| crystal | space group | case | functional | remark | result |
|---|---|---|---|---|---|
| FeMnNi5Pt | Pmm2, #25 | - | BLYP | - | electronic density of states near the Fermi level (within about 0.2 eV) 0.803 states/eV per atom; spin polarization near the Fermi level -26.12 %; max. atomic spin moment ms 3.319 μ_B |
| ClPW | P-6m2, #187 | - | GGA-PBEsol | - | electronic density of states near the Fermi level (within about 0.2 eV) 0.672 states/eV per atom |
| rock-salt SiC | Fm-3m | - | GGA-PBE | - | electronic density of states near the Fermi level (within about 0.2 eV) 0.135 states/eV per atom |
| Ti2SSe3 | P3m1 | - | PBE+D3(BJ) | - | electronic density of states near the Fermi level (within about 0.2 eV) 0.293 states/eV per atom |
| ordered MnSe0.5Te0.5 | P-6m2, #187 | -3.6% uniaxial strain along [0001] | GGA-PBE | doubtful | electronic density of states near the Fermi level (within about 0.2 eV) 0.255 states/eV per atom |
| V2Te3 | R-3 | +2% biaxial strain in the (0001) plane, other dimensions held | DFT-LDA | - | electronic density of states near the Fermi level (within about 0.2 eV) 1.136 states/eV per atom; spin polarization near the Fermi level 85.47 %; max. atomic spin moment ms 1.945 μ_B |
| fcc Cu | - | - | optB88-vdW | - | electronic density of states near the Fermi level (within about 0.2 eV) 0.287 states/eV per atom; average vF 11.50 10⁵ m/s |
| Hf2NiCu | Amm2 | +0.5% biaxial strain in the (001) plane | GGA-PBE | - | electronic density of states near the Fermi level (within about 0.2 eV) 0.974 states/eV per atom; average vF 2.216 10⁵ m/s; strain energy per atom 0.527 meV/atom; mean in-plane stress (negative in compression) 0.962 GPa |
| D022 Al3V | - | +1.2% biaxial strain in the (001) plane | r²SCAN | - | electronic density of states near the Fermi level (within about 0.2 eV) 0.219 states/eV per atom; average vF 1.993 10⁵ m/s; strain energy per atom 4.031 meV/atom; mean in-plane stress (negative in compression) 3.724 GPa |
| In2NSb | Pmn21, #31 | - | GGA-PBE | - | electronic density of states near the Fermi level (within about 0.2 eV) 0.206 states/eV per atom |
| Nb2V2CN3 | Cm | -3% uniaxial strain along [001], other dimensions held | GGA-PBEsol | - | electronic density of states near the Fermi level (within about 0.2 eV) 0.457 states/eV per atom |
| ordered Sn1.5Si0.5C | P3m1, #156 | - | r²SCAN | doubtful | electronic density of states near the Fermi level (within about 0.2 eV) 0.259 states/eV per atom |
| Ni3PtZn4 | R3, #146 | on the lattice of PtNi3Al4 | WC | - | electronic density of states near the Fermi level (within about 0.2 eV) 0.526 states/eV per atom |
| hexagonal close-packed Ru | - | at 2.5 GPa | DFT-LDA | - | electronic density of states near the Fermi level (within about 0.2 eV) 0.771 states/eV per atom; average vF 6.759 10⁵ m/s |
| CrHf2N5Nb2 | I4/mmm, #139 | +2.4% biaxial strain in the (001) plane | r²SCAN | - | electronic density of states near the Fermi level (within about 0.2 eV) 0.389 states/eV per atom; spin polarization near the Fermi level 2.24 %; max. atomic spin moment ms 3.045 μ_B |
| AgGeMgZn | F-43m, #216 | on the lattice of MgAgZnSn | GGA-PBE | - | electronic density of states near the Fermi level (within about 0.2 eV) 0.480 states/eV per atom; average vF 9.699 10⁵ m/s |